DFT results

cerussite (PbCO3) [Pnma], (010) surface, 10.3 Å film
functional: PBE
calculated electronic band gap: 3.50 eV
measured: bulk PbCO3 (Pnma): band gap = 4.4 eV